Compound	System	Functional	Remark	Quadrupole coupling C_Q of ¹⁷O [MHz]	Field-gradient asymmetry η
amorphous phase of InGaZnO4 (3 K/ps quench)	O atom (neighbours Zn at 1.96 Å (which has 4 O), In at 2.04 Å (6 O), In at 2.09 Å (6 O); 2.54 Å from the defect) at interstitial H (charge -1; as H on metal; nearest metals Ga at 1.7 Å, Zn at 1.8 Å, Ga at 2.5 Å, In at 2.9 Å and In at 3.2 Å)	r²SCAN	such values missed their lab check; a learned potential made the glass; usually not the lowest form at this charge	4.41	0.31